Zr6CoAl2 (P-62m, #189) (+3% uniaxial strain along [11-20]) was studied in EAM (force field) (remark: doubtful: it relaxed to a cell whose proportions differ from the given one's by over 8%), where its energy relative to the unstrained cell equals 3.795 meV/atom and its uniaxial stress, positive in tension equals 1.869 GPa.

Zn2SSe (P3m1) (+3% uniaxial strain along [11-20]) was studied in Stillinger-Weber (force field), where its energy relative to the unstrained cell equals 5.059 meV/atom and its uniaxial stress, positive in tension equals 2.580 GPa.

Within EAM (force field), Co4FePt3 (I4/mmm) (+3% biaxial strain in the (001) plane) is found to have an energy relative to the unstrained cell of 4.520 meV/atom and a mean in-plane stress, positive in tension of 1.525 GPa.

Within PET-MAD-S 1.6 (machine-learned potential), Au5Bi (R32) (-0.8% uniaxial strain along [1-100]) (remark: doubtful: it relaxed to a cell whose proportions differ from the given one's by over 8%) is found to have an energy relative to the unstrained cell of 0.082 meV/atom and a uniaxial stress, positive in tension of -0.236 GPa.